First-principles data

Task: estimate the PET-OMAD-S (machine-learned potential) result for Ge<sub>2</sub>Si (P3m1).
Answer: mean atomic volume 21.7 Å³ per atom

Task: estimate the PBE result for Al<sub>2</sub>PSb (P3m1).
Answer: mean atomic volume 25.2 Å³ per atom

Task: estimate the PBE result for HfTaSi<sub>2</sub> (Pmmm).
Answer: mean atomic volume 16.7 Å³ per atom

Q: What does SevenNet-0+D3(BJ) (machine-learned potential) give for LaYAlGaO<sub>6</sub> (R3) (+1.5% biaxial strain in the (0001) plane)?
A: The mean atomic volume is 11.3 Å³ per atom.